Ba5SSe4 (#71)
functional: OFR2
cell volume per atom: 34.5 Å^3/atom

La2SbSe (#12)
functional: DFT (LDA)
cell volume per atom: 30.0 Å^3/atom

TiGeO4 (#216)
functional: PBEsol+U
cell volume per atom: 22.8 Å^3/atom

barium strontium mercury antimonide BaSrHgSb2 (#36)
functional: MS-B86bl
cell volume per atom: 36.1 Å^3/atom